compound, system, theory, remark, average initial-state O 1s BE shift vs. the same atoms in the defect-free cell [eV]
amorphous In-Ga-Zn oxide (In:Ga:Zn = 1:2:1), "17 O atoms (those within 4 Å of the defect) at an O vacancy holding two H (charge 0; as two H on metals; the missing O was bonded to 2 Ga and 1 Zn; nearest metals Ga at 1.7 Å, Zn at 2.6 Å, Ga at 2.6 Å, Ga at 3.1 Å and Ga at 3.1 Å)", DFT (r2SCAN), not checked against measurements; a learned potential made the glass; includes a lasting rearrangement of the glass, -0.05
amorphous gallium zinc oxide with an atomic Ga:Zn ratio of 2:1, "12 O atoms (those within 4 Å of the defect) at interstitial H (charge -1; as H on metal; nearest metals Ga at 1.6 Å, Zn at 2.1 Å, Zn at 2.8 Å, Ga at 2.9 Å and Zn at 3.5 Å)", DFT (r2SCAN), "not checked against measurements; a learned potential made the glass; usually not the lowest form at this charge; includes a lasting rearrangement of the glass; without the cell's charged background, about 0.2 eV higher per unit of positive charge", -0.15
a-InGaZnO4 (cooling rate 3 K/ps), "10 O atoms (those within 4 Å of the defect) at an O vacancy (charge +2; the missing O was bonded to 2 In, 1 Ga and 1 Zn; nearest metals Zn at 2.3 Å, Ga at 2.3 Å, In at 2.4 Å, In at 2.4 Å and Zn at 3.7 Å)", DFT (r2SCAN), "not checked against measurements; a learned potential made the glass; without the cell's charged background, about 0.2 eV higher per unit of positive charge", 0.27
amorphous oxide with a metal composition of In:Ga:Zn = 1:3:6, "11 O atoms (those within 4 Å of the defect) at an O vacancy (charge +2; the missing O was bonded to 1 Ga and 3 Zn; nearest metals Zn at 1.7 Å, Ga at 2.3 Å, Ga at 2.6 Å, Zn at 2.8 Å and Zn at 2.8 Å)", DFT (r2SCAN), "not checked against measurements; a learned potential made the glass; includes a lasting rearrangement of the glass; without the cell's charged background, about 0.2 eV higher per unit of positive charge", -0.17
amorphous oxide with a metal composition of In:Ga:Zn = 4:1:1, "10 non-hydroxyl O atoms (those within 4 Å of the defect) at interstitial H (charge -1; as a hydroxyl; nearest metals Zn at 2.3 Å, In at 2.6 Å, In at 2.6 Å, Zn at 2.9 Å and In at 3.0 Å)", DFT (r2SCAN), "not checked against measurements; a learned potential made the glass; it may ionize in a larger cell; metals trap two of the electrons, and in HSE06 such forms are almost never as stable as charge +1; without the cell's charged background, about 0.2 eV higher per unit of positive charge", 0.00